Ti3MoGa2 (P4/mmm), substitutional indium on the gallium site (In_Ga), substitution level 1/8 | LDA (remark: doubtful: it includes the strain energy of another functional's geometry) | substitution energy E_sub: 0.75 eV
LaRh2Zn3 (P6/mmm), Pt substituting for Rh, 1 in 12 | PBEsol | N(E) within ~0.4 eV of E_F: 0.528 states/eV per atom